Simulation summary

1. magnesium molybdenum oxide Mg2MoO4 (Pbca): r2SCAN+U (remark: the magnetic order is undecided) total magnetic moment per atom 0.29 μ_B/atom
2. Ca-Y-Ni compound CaYNi (Cmcm): r2SCAN meta-GGA total magnetic moment per atom 0.00 μ_B/atom
3. strontium rhodium antimonide SrRhSb (P21/c): r2SCAN meta-GGA total magnetic moment per atom 0.00 μ_B/atom
4. rhodium indium antimonide RhIn31Sb32 (P-43m): r2SCAN+rVV10 total magnetic moment per atom 0.00 μ_B/atom